Simulation summary

Mg3Hg2S4Te (Imm2); HSE06 hybrid DFT; density 4.715 g/cm³; mean distance to the nearest neighbour 2.517 Å; lattice constant a 4.214 Å; lattice constant b 4.218 Å; lattice constant c 28.93 Å; mean distance from the Mg site to its 4 nearest neighbours 2.516 Å
cubic Laves phase PuNi2; DFT (PBEsol); density 14.08 g/cm³; mean distance to the nearest neighbour 2.612 Å; lattice constant a 6.987 Å; mean distance from the Ni site to its 6 nearest neighbours 2.470 Å [experimental value: density = 13.1 g/cm³ (Cu2Mg type, X-ray), a = 7.15 Å (MgCu2 type)]
galena (PbS) (Fm-3m), +1% biaxial strain in the (110) plane; r2SCAN meta-GGA; density 7.360 g/cm³; mean distance to the nearest neighbour 2.991 Å; shortest distance from S to its first shell of neighbours 2.991 Å; longest distance from S to its first shell of neighbours 3.017 Å; strain normal to the (110) plane -0.748 % [experimental value: unstrained PbS (cubic, Fm-3m): density = 7500 kg/m³ (299 K)]
CaNi3SiGe3O12 (No. 148); HSE06 hybrid DFT; density 5.919 g/cm³; mean distance to the nearest neighbour 1.902 Å; lattice constant a 10.12 Å; lattice constant c 6.208 Å; mean distance from the Ni site to its 4 nearest neighbours 1.996 Å
Zr2Ta2Ge3 (No. 12); r2SCAN meta-GGA; density 9.872 g/cm³; mean distance to the nearest neighbour 2.688 Å; lattice constant a 10.57 Å; lattice constant b 3.679 Å; lattice constant c 7.127 Å; β of the conventional cell 112.4 °
CsMg4N2As (No. 123); r2SCAN meta-GGA; density 3.450 g/cm³; mean distance to the nearest neighbour 2.400 Å; lattice constant a 4.007 Å; lattice constant c 9.984 Å; mean distance from the Mg site to its 2 nearest neighbours 2.121 Å
Sc4RhAu2Ga (No. 166); r2SCAN meta-GGA; density 8.337 g/cm³; mean distance to the nearest neighbour 2.826 Å; lattice constant a 4.727 Å; lattice constant c 23.05 Å; mean distance from the Rh site to its 8 nearest neighbours 2.841 Å
YGaCl6 (No. 148); HSE06 hybrid DFT; density 3.091 g/cm³; mean distance to the nearest neighbour 2.412 Å; lattice constant a 6.331 Å; lattice constant c 17.24 Å; mean distance from the Y site to its 6 nearest neighbours 2.652 Å